rSCAN gives the (111) surface of cubic SrF2 (space group Fm-3m) (10.1 Å film) (remark: doubtful: it includes the strain energy of another functional's geometry) a surface energy of 0.45 J/m2. Experimentally, it has a surface energy of 0.356 J/m² (single crystal, (111) face, cleavage).